With r2SCAN, we obtain for the 193Ir Mössbauer spectrum of V2CoIr [P4/mmm] a QS(Ir) of 1.59 mm/s, an iridium electric field gradient (V_zz) of 10.3 ×10²¹ V/m² and an Ir-site field-gradient asymmetry parameter of 0.00.